Calculated properties

crystal	case	functional	remark	integrated spin magnetization in the atom's Voronoi volume [electrons]
c-Si	cobalt substitutional, charge 0, spin 1/2, about C3v symmetry, nucleus: Co with 4 Si at 2.31 to 2.33 Å, part of the defect and with the most spin	DD-PBE0 on HSE06 geometries	not fully relaxed; may be spin-contaminated	0.992